DFT results

Crystal  Symmetry  Case  Method  Remark  Result
diiron silicide  #164  j: 1.3, double counting: fixed, bands: r2scan, kelvin: 600  r2SCAN+DMFT at 600 K with J = 1.3 eV and a fixed double counting, paramagnetic, with an assumed rate for phonons  -  paramagnet's resistivity at 600 K by DMFT 254 μΩ cm; paramagnet's Seebeck coefficient at 600 K by DMFT 10.4 μV/K
LiMnN2  I-42d  j: 1.2, double counting: fixed, bands: r2scan, kelvin: 600  r2SCAN+DMFT at 600 K with J = 1.2 eV and a fixed double counting, paramagnetic, with an assumed rate for phonons  -  paramagnet's resistivity at 600 K by DMFT 239 μΩ cm
FeCoSi  Pnma  j: 1.2, double counting: fixed, bands: r2scan, kelvin: 600  r2SCAN+DMFT at 600 K with J = 1.2 eV and a fixed double counting, paramagnetic, with an assumed rate for phonons  -  paramagnet's resistivity at 600 K by DMFT 140 μΩ cm; paramagnet's Seebeck coefficient at 600 K by DMFT 1 μV/K
Fe2 Ge2 Nd1  #139  j: 0.4, double counting: fixed, bands: r2scan, kelvin: 600  r2SCAN+DMFT at 600 K with J = 0.4 eV and a fixed double counting, paramagnetic, with an assumed rate for phonons  with mostly assumed scattering  paramagnet's resistivity at 600 K by DMFT 83 μΩ cm